First-principles data

formula & symmetry & system & method & result \\
\hline
double perovskite Ba$_{2}$MgO$_{6}$W & - & temperature: 300 & Boltzmann equation in PET-MAD, on a structure that the potential relaxed and DFT didn't & wave-like tunneling fraction of κ$_{L}$ at 300 K from the Boltzmann transport equation with a machine learning potential 3 %; relative contribution of four-phonon processes to the scattering of heat-carrying modes at 300 K, from the Boltzmann transport equation with a machine-learned potential 6 %; Λ$_{50}$ at 300 K (phonon BTE, MLIP) 34.2 nm \\
FePS & P21/c & temperature: 300 & Boltzmann equation in PET-MAD, on a structure that the potential relaxed and DFT didn't & wave-like tunneling fraction of κ$_{L}$ at 300 K from the Boltzmann transport equation with a machine learning potential 0.0 %; relative contribution of four-phonon processes to the scattering of heat-carrying modes at 300 K, from the Boltzmann transport equation with a machine-learned potential 6 %; Λ$_{50}$ at 300 K (phonon BTE, MLIP) 77.3 nm \\
Ca2BeAs2 & Ibam & temperature: 300, grain: 50 & Boltzmann equation in PET-MAD, on a structure that the potential relaxed and DFT didn't & wave-like tunneling fraction of κ$_{L}$ at 300 K from the Boltzmann transport equation with a machine learning potential 4 %; relative contribution of four-phonon processes to the scattering of heat-carrying modes at 300 K, from the Boltzmann transport equation with a machine-learned potential 10 %; Λ$_{50}$ at 300 K (phonon BTE, MLIP) 18.9 nm; mean phonon thermal conductivity κ$_{ph}$ at 300 K and 50 nm grain size from the Boltzmann transport equation with a machine-learned interatomic potential 2.68 W/mK \\
LiTaWO4 & Pm & temperature: 300 & Boltzmann equation in PET-MAD, on a structure that the potential relaxed and DFT didn't & wave-like tunneling fraction of κ$_{L}$ at 300 K from the Boltzmann transport equation with a machine learning potential 1 %; relative contribution of four-phonon processes to the scattering of heat-carrying modes at 300 K, from the Boltzmann transport equation with a machine-learned potential 10 %; Λ$_{50}$ at 300 K (phonon BTE, MLIP) 71.8 nm \\